DFT results

Compound  Space group  Theory  Calculated band-gap energy [eV]
Pt2Co3Ru3Al8  I4/mmm  r2SCAN  0.00